First-principles data

oxidative addition of H₂O to Ir(acac)(CO) to form IrH(acac)(OH)(CO) in the gas phase, acac: acetylacetonate
functional: r2SCAN-D4//ωB97X-D3(BJ)
remark: the same calculation in ωB97M-V missed its lab check on transition metals' reaction enthalpies
reaction enthalpy ΔHr (298 K): -131.6 kJ mol⁻¹

gas-phase reaction Lu(NEt2)3 → LuH(NEt2)2 + EtN=CHMe
functional: ωB97M-V//PBE0-D3(BJ)
remark: not checked against measurements
ΔrH(298 K): 174.0 kJ mol⁻¹
ΔG_rxn at 298 K and 1 bar: 115 kJ mol⁻¹
ΔG_rxn at 500 K and 1 bar: 71 kJ mol⁻¹
ΔG_rxn at 700 K and 1 bar: 28 kJ mol⁻¹

gas-phase reaction Sc(Me-amd)Cp2 → ScHCp2 + CH3NC(CH3)NCH2, Me-amd: N,N'-dimethylacetamidinate
functional: CCSD(T)//PBE0-D3(BJ)
remark: not checked against measurements
heat of reaction, ΔH, at 298 K: 331.3 kJ mol⁻¹

gas-phase reaction Rh(Me-amd)(CO)2 → Rh(Me-amd)(CO) + CO, Me-amd: N,N'-dimethylacetamidinate
functional: rev-vdW-DF2//PBE0-D3(BJ)
remark: not checked against measurements
heat of reaction, ΔH, at 298 K: 231.9 kJ mol⁻¹

gas-phase silylation Ta((CH3)3CN)(N(CH3)2)3 + Si2H6 → Ta((CH3)3CN)(N(CH3)2)2(SiH3) + SiH3N(CH3)2
functional: PBE0-D3(BJ)//ωB97X-D3(BJ)
remark: not checked against measurements
reaction enthalpy ΔHr (298 K): 31.4 kJ mol⁻¹

gas-phase reaction SiH3(NSi2H6) + NH3 → SiH2(NH2)(NSi2H6) + H2, NSi2H6: disilylamido
functional: CCSD(T)//PBE0-D3(BJ)
ΔrH(298 K): -54.8 kJ mol⁻¹

gas-phase reaction MoEt4 → MoHEt3 + C2H4
functional: ωB97M(2)//PBE0-D3(BJ)
remark: not checked against measurements
ΔrH(298 K): 127.1 kJ mol⁻¹

the gas-phase reaction SiBr2Cl2 → SiBrCl2 + Br
functional: PBE0-D3(BJ)
heat of reaction, ΔH, at 298 K: 365.8 kJ mol⁻¹
molar reaction entropy at 298 K, 1 bar: 147 J/(mol K)

gas-phase reaction H2O + cyclo[OSiH2OSiH2] → HOSiH2OSiH2OH, second reactant: a molecular model of a siloxane ring of two Si; surface modeled: silica
functional: PBE0-D3(BJ)//ωB97X-D3(BJ)
remark: not checked against measurements
reaction enthalpy ΔHr (298 K): -121.8 kJ mol⁻¹

the gas-phase reaction PdCp2 + H2O → PdCp(OH) + CpH
functional: ωB97M-V//PBE0-D3(BJ)
remark: not checked against measurements; a ground state's spin is unsure
ΔrH(298 K): 130.4 kJ mol⁻¹
ΔG_rxn at 298 K and 1 bar: 120 kJ mol⁻¹
ΔG_rxn at 500 K and 1 bar: 111 kJ mol⁻¹
ΔG_rxn at 700 K and 1 bar: 103 kJ mol⁻¹

gas-phase reaction CH3C(O)OH + Si(NH2)4 → NH3 + Si(NH2)3(OC(O)(CH3)), second reactant: a molecular model of an amino group; surface modeled: silicon nitride
functional: PW6B95-D3(BJ)//ωB97X-D3(BJ)
remark: not checked against measurements
reaction enthalpy ΔHr (298 K): -46.3 kJ mol⁻¹

gas-phase ligand-exchange reaction Ga(C₂H₅)₃ + Al(CH₃)₃ → Ga(C₂H₅)₂(CH₃) + Al(C₂H₅)(CH₃)₂
functional: ωB97M-V//ωB97X-D3(BJ)
remark: not checked against measurements
reaction enthalpy ΔHr (298 K): 2.7 kJ mol⁻¹
ΔrG(100 °C, 1 bar): -7.8 kJ mol⁻¹
ΔrG(200 °C, 1 bar): -10.7 kJ mol⁻¹
ΔrG(300 °C, 1 bar): -13.6 kJ mol⁻¹
ΔrG(400 °C, 1 bar): -16.6 kJ mol⁻¹

gas-phase reaction Ga(Me-amd)3 + H2O → Ga(OH)(Me-amd)2 + HMe-amd, Me-amd: N,N'-dimethylacetamidinato
functional: r2SCAN-D4//PBE0-D3(BJ)
remark: not checked against measurements
ΔrH(298 K): 3.6 kJ mol⁻¹

MoCl₄ + SiH₂ → Mo(SiH₂Cl)Cl₃ (insertion, gas phase)
functional: PBE0-D3(BJ)//ωB97X-D3(BJ)
remark: the same calculation in ωB97M-V missed its lab check on transition metals' reaction enthalpies
reaction enthalpy ΔHr (298 K): -254.7 kJ mol⁻¹

gas-phase reaction MnCp2 + NH3 → MnCp(NH2) + CpH
functional: ωB97M(2)//PBE0-D3(BJ)
remark: not checked against measurements; a ground state's spin is unsure
ΔrH(298 K): 79.8 kJ mol⁻¹

gas-phase reaction SiBr(CH3)3 → Si(CH3)3 + Br
functional: r2SCAN+rVV10//PBE0-D3(BJ)
remark: not checked against measurements
heat of reaction, ΔH, at 298 K: 413.6 kJ mol⁻¹